First-principles data

Within r2SCAN, Al2O3 (P-1) is found to have a total magnetic moment per atom of 0.0 μ_B/atom.
K2Zn13S14 (P-4m2, no. 115) was studied in r2SCAN, where its total magnetic moment per atom equals 0.0 μ_B/atom.
Nb3S5 (P4_2/n, no. 86) was studied in r2SCAN, where its total magnetic moment per atom equals 0.0 μ_B/atom.
Within r2SCAN, Mg2Cu3Be (P4_332, no. 212) is found to have a total magnetic moment per atom of 0.0 μ_B/atom.
Within r2SCAN+D4, BiCu2SbSe2S2 (Pmn2_1, no. 31) is found to have a total magnetic moment per atom of 0.0 μ_B/atom.
BaCd18Zn17Se36 (P-4m2) was studied in HSEsol, where its total magnetic moment per atom equals 0.0 μ_B/atom.
TiSeS (P2_1/m, no. 11) was studied in r2SCAN+rVV10, where its total magnetic moment per atom equals 0.0 μ_B/atom.
Within r2SCAN, TaW2Pd (P4/mmm) is found to have a total magnetic moment per atom of 0.0 μ_B/atom.
Within r2SCAN, NbPt (P4/nmm, no. 129) is found to have a total magnetic moment per atom of 0.0 μ_B/atom.
Within r2SCAN, HfPt2Zn (Pmmn) is found to have a total magnetic moment per atom of 0.0 μ_B/atom.
NaSr2Co8Be3Si5 (P4/mmm, no. 123) was studied in r2SCAN, where its total magnetic moment per atom equals 0.0 μ_B/atom.
Na3CuO2 (Ibam, no. 72) was studied in r2SCAN, where its total magnetic moment per atom equals 0.0 μ_B/atom.
Within r2SCAN, RbSbS3 (P2_1, no. 4) is found to have a total magnetic moment per atom of 0.0 μ_B/atom.
Within r2SCAN, KY6Si7 (Cmcm, no. 63) is found to have a total magnetic moment per atom of 0.0 μ_B/atom.
Within r2SCAN+rVV10, Rb3AuSe2 (R-3c, no. 167) is found to have a total magnetic moment per atom of 0.0 μ_B/atom.
Within r2SCAN, MoNi4Cu2Tl (I-4m2, no. 119) is found to have a total magnetic moment per atom of 0.0 μ_B/atom.
Ba2CuScO3Te (P4/nmm, no. 129) was studied in HSE06+D3, where its total magnetic moment per atom equals 0.0 μ_B/atom.
Within r2SCAN, K2Sr2Mg5TiSnSb6TeO30 (P3) is found to have a total magnetic moment per atom of 0.0 μ_B/atom.
Sb15IF48 (Cm, no. 8) was studied in optB86b-vdW, where its total magnetic moment per atom equals 0.0 μ_B/atom.
Within r2SCAN, Co2Cr3O12 (Pbcn, no. 60) is found to have a total magnetic moment per atom of 0.0 μ_B/atom.
Within r2SCAN, Ni5Cr2O8 (P-3, no. 147) is found to have a total magnetic moment per atom of 0.0 μ_B/atom.
Within r2SCAN, beta-Ag2Te is found to have a total magnetic moment per atom of 0.0 μ_B/atom.
ramsdellite-type TiO2 was studied in HSE06, where its total magnetic moment per atom equals 0.0 μ_B/atom.
Within PBEsol, Li2CuSbSe4 (I-42m) is found to have a total magnetic moment per atom of 0.0 μ_B/atom.